DFT results

Q: What does HSE12s give for GaHg2NaS4 (space group Fmm2, orthorhombic)?
A: The calculated band gap is 1.87 eV.

Q: What does TPSS give for low cristobalite (SiO2) (+2.25% [001]/[100] shear strain)?
A: The hole mass (harmonic mean over directions) is 1.708 m_e.

Task: estimate the r2SCAN meta-GGA result for Pd5P (space group C2/m, monoclinic) (remark: without LO-TO splitting).
Answer: highest zone-center phonon 373 cm⁻¹

Task: estimate the TASK result for VSc2AsO8 (space group I-4, tetragonal) (+2% [001] uniaxial strain).
Answer: calculated smallest direct gap 3.475 eV

Task: estimate the r²SCAN+D3(BJ) result for MoTi2Ge6 (space group C222, orthorhombic).
Answer: volume 15.2 Å³ per atom

Task: estimate the r2SCAN meta-GGA result for AlBP2 (space group R3m).
Answer: bulk modulus 112 GPa

Q: What does WC give for Pd6Se (space group R-3m, rhombohedral)?
A: The calculated band gap is 0.00 eV.

Task: estimate the DFT-LDA result for SbPS2Se2 (space group P1).
Answer: hole mass (harmonic mean over directions) 1.079 m_e

Q: What does r2SCAN meta-GGA give for Pt2Cu3Ti5 (space group P3m1, trigonal)?
A: The density of states within about 0.2 eV of the Fermi level is 0.802 states/eV per atom.

Q: What does DFT (PBEsol) give for Al3Ir4Ti (space group P4/mmm, tetragonal)?
A: The density of states within about 0.2 eV of the Fermi level is 0.203 states/eV per atom.

Task: estimate the DFT (PBEsol) result for GaPdV (space group P63/mmc, hexagonal) (remark: not the ground state; doubtful).
Answer: volume 13.9 Å³ per atom

Q: What does r2SCAN meta-GGA give for HoSeH (space group P-6m2, hexagonal) (remark: not the ground state)?
A: The volume is 16.4 Å³ per atom.